Ga4PAs3 [Amm2], +3% biaxial strain in the (001) plane, other dimensions held | PET-OMat-S (machine-learned potential) | energy relative to the unstrained cell: 17.41 meV/atom | mean in-plane stress, positive in tension: 3.760 GPa
ScAlAs2 [P3m1] | r²SCAN | electron effective mass: 0.79 m_e